With DFT-r2SCAN, we obtain for high-Σ asymmetric grain boundary in fcc Rh (Σ75, 52.2°, planes (3 $\bar{4}$ 0)/(2 $\bar{1}$1 10)) with interstitial C (stability rank 73 (of 141 sites, from the most stable down) by ML interatomic potential, 0.92 solute atoms per nm² of area) (remark: not checked against measurements) a segregation energy from its most stable site in bulk Rh (negative if bound) of 0.02 eV.